DFT results

Task: estimate the TASK result for Bi2InSbTe6 (Pm).
Answer: hole mass (harmonic mean over directions) 0.244 m_e